Crystal; Space group; System; Theory; Cell parameter a [angstrom]; Cell length b [angstrom]; Lattice parameter c [angstrom]; ρ_calc [g cm⁻³]; Mean NN distance [angstrom]; Shortest O–neighbor distance in the first coordination shell [angstrom]
HfO3; Cmcm, No. 63; (010) biaxial strain, ε = -1%; r2SCAN+D3(BJ); 3.955; 14.52; 3.176; 8.251; 1.818; 1.506